Calculated properties

Crystal & Space group & Case & Functional & Remark & Surface formation energy [J/m2] & measured \\
\hline
sodium silver oxide (NaAgO) & F4̄3m & (110) facet, 9.9 Å film & DFT (PBEsol) & - & 0.2 & - \\
TiSiO4 & Cmmm & (010) surface, 6.4 Å film & rigid-ion Morse (force field) & - & 1.5 & - \\
bcc W(110) surface & - & 4.5 Å film & LDA+SOC & doubtful: it includes the strain energy of another functional's geometry & 3.5 & W (Im-3m): mean surface energy 2.9 J/m² (crystal-vapor) \\
Ti-Mo compound TiMo & Cmmm & (100) facet, 7.9 Å film & DFT (PBE) & - & 2.4 & - \\
InGa4Sb5 & R3m & (11-20) surface, 4.4 Å film & RPBE & doubtful: it includes the strain energy of another functional's geometry & 0.3 & - \\
calcium carbide (CaC₂) & Cmcm & (001) facet, 11.9 Å film & DFT (PBEsol) & doubtful: it includes the strain energy of another functional's geometry & 1.3 & - \\
scandium indium yttrium nitride (Sc₂InY₂N₅) & Immm & (010) facet, 4.7 Å film & DFT-LDA & doubtful: it includes the strain energy of another functional's geometry & 1.2 & - \\
NbWO4 & Cmmm & (010) surface, 10.7 Å film & DFT (PBE) & - & 1.2 & - \\
Pd-Ni compound Pd₂Ni₃ & I4/mmm & (110) facet, 5.7 Å film & MEAM (force field) & - & 1.8 & - \\
Fe-Pt-Ni compound FePtNi₂ & Pmmm & (110) facet, 8.3 Å film & PET-OMat-S (machine-learned potential) & - & 1.8 & - \\
tungsten titanium oxide (WTiO₄) & Cmmm & (010) facet, 10.4 Å film & DFT-LDA & doubtful: it includes the strain energy of another functional's geometry & 1.1 & - \\
Hf₂NP(112̄0) surface & R3̄m & 6.8 Å film & PET-OMat-S (machine-learned potential) & - & 1.6 & - \\
RuPdGeSi(100) surface & P2₁ & 9.6 Å film & DFT (PBEsol) & - & 1.6 & - \\
ordered Hf₀.₅Ti₀.₅N(110) surface & P4/mmm & 8.7 Å film & DFT-LDA & - & 1.8 & - \\
ordered Hf₀.₅Zr₀.₅H₂(010) surface & C2/m & 7.0 Å film & PET-OMat-S (machine-learned potential) & - & 1.5 & - \\
Si₂CGe(112̄0) surface & R3m & 10.1 Å film & RPBE & doubtful: it includes the strain energy of another functional's geometry & 0.1 & - \\
fcc Ni(111) surface & - & 5.9 Å film & PET-OMat-S (machine-learned potential) & - & 2.1 & Ni (Fm-3m): mean surface energy 2.28 J/m² (crystal-vapor) \\
lanthanum nickel iodide (La₂Ni₂I) & P6̄m2 & (112̄0) facet, 4.1 Å film & DFT (PBEsol) & - & 1.0 & - \\
hcp Ti(112̄0) surface & - & 7.2 Å film & DFT (PBE) & doubtful: it includes the strain energy of another functional's geometry & 1.9 & Ti (P63/mmc): mean surface energy 1.7 J/m² \\
beta-Ge₃N₄(0001) surface & P6₃/m & 7.7 Å film & DFT-LDA & doubtful: it includes the strain energy of another functional's geometry & 2.4 & - \\
Na₂Au₂TeSe(010) surface & Amm2 & 4.7 Å film & DFT (PBE) & - & 0.2 & - \\
L21 Co₂FeAl(110) surface & - & 8.0 Å film & DFT (PBEsol) & - & 2.6 & - \\
Sc2TiSiO7 & Cm & (010) surface, 13.0 Å film & DFT (PBE) & doubtful: it includes the strain energy of another functional's geometry & 1.3 & - \\
GeTiO₄(100) surface & Cmmm & 6.4 Å film & SevenNet-0 (machine-learned potential) & - & 0.3 & - \\
wurtzite GaAs(101̄0) surface & - & 14.1 Å film & DFT (PBE) & - & 0.5 & GaAs (F-43m): surface energy 0.87 J/m² ((110) face, fracture energy, fracture experiments) \\
orthorhombic Ag₃Sn(100) surface & - & 7.2 Å film & DFT (PBE) & doubtful: it includes the strain energy of another functional's geometry & 0.5 & - \\
RuNiGeSi(001) surface & P2₁ & 4.7 Å film & DFT (PBEsol) & - & 1.9 & - \\
magnesium copper phosphide (MgCuP) & Pnma & (100) facet, 9.7 Å film & DFT-LDA & doubtful: it includes the strain energy of another functional's geometry & 1.3 & - \\
indium gold bismuth antimonide (InAu₂BiSb₂) & R3m & (112̄0) facet, 9.3 Å film & PET-OMat-S (machine-learned potential) & - & 0.4 & - \\
hafnium zirconium titanium nitride (HfZr₂Ti₃N₆) & C2/m & (100) facet, 4.7 Å film & DFT (PBEsol) & - & 2.9 & - \\
L12 Pt₃Al(111) surface & - & 6.7 Å film & DFT (PBE) & doubtful: it includes the strain energy of another functional's geometry & 1.8 & - \\
titanium nickel silicide (TiNiSi) & F4̄3m & (110) facet, 5.9 Å film & r2SCAN meta-GGA & doubtful: it includes the strain energy of another functional's geometry & 2.6 & - \\